Computed values

At the DFT-LDA level, SnZnSSe (R3m) shows a lowest optical phonon at the zone centre (negative if imaginary) of 38.31 cm⁻¹.
According to MACE-MPA-0 (machine-learned potential), PdAuSb₂ (P3̄m1) has a lowest optical phonon at the zone centre (negative if imaginary) of 46.11 cm⁻¹.
According to PET-MAD-S 1.6 (machine-learned potential), HfZr₃Pd₂ (P4mm) has a lowest optical phonon at the zone centre (negative if imaginary) of 67.92 cm⁻¹.
According to DFT (PBEsol), Ag₄SnSe₅ (I4/m) has a lowest optical phonon at the zone centre (negative if imaginary) of 55.55 cm⁻¹.
According to SevenNet-0 (machine-learned potential), CoPt₂Ni₃ (P3̄m1) has a lowest optical phonon at the zone centre (negative if imaginary) of 43.74 cm⁻¹.
At the MACE-MPA-0 (machine-learned potential) level, Al₄PAsSb₂ (Cm) shows a lowest optical phonon at the zone centre (negative if imaginary) of 61.69 cm⁻¹.
At the DFT (PBEsol) level, PtNiSb₄ (P2/m) shows a lowest optical phonon at the zone centre (negative if imaginary) of 82.05 cm⁻¹.
At the DFT (PBEsol) level, La₂Rh₂Ga (Cmce) shows a lowest optical phonon at the zone centre (negative if imaginary) of 37.25 cm⁻¹.
At the EAM (force field) level, TiPdAu2 (Pmmn) shows a lowest optical phonon at the zone centre (negative if imaginary) of 53.45 cm⁻¹.
At the DFT (PBEsol) level, Nb₅Ni (Cmmm) shows a lowest optical phonon at the zone centre (negative if imaginary) of 99.20 cm⁻¹.
According to SevenNet-l3i5 (machine-learned potential), IrPTe (P2₁/c) has a lowest optical phonon at the zone centre (negative if imaginary) of 66.22 cm⁻¹.
According to DFT (PBEsol), RbAgH₂Br₄ (I222) has a lowest optical phonon at the zone centre (negative if imaginary) of 23.79 cm⁻¹.
At the rVV10 level, Pt3SeS5 (Cm) shows a lowest optical phonon at the zone centre (negative if imaginary) of 77.68 cm⁻¹.
At the MACE-MPA-0 (machine-learned potential) level, Ag₂AlBSe₄ (I4̄) shows a lowest optical phonon at the zone centre (negative if imaginary) of 30.79 cm⁻¹.
At the DFT (PBEsol) level, Mg₄IrRh₃ (R3̄m) shows a lowest optical phonon at the zone centre (negative if imaginary) of 85.05 cm⁻¹.
At the DFT (PBEsol) level, HgPb₂Br₄ (C2/m) shows a lowest optical phonon at the zone centre (negative if imaginary) of 16.63 cm⁻¹.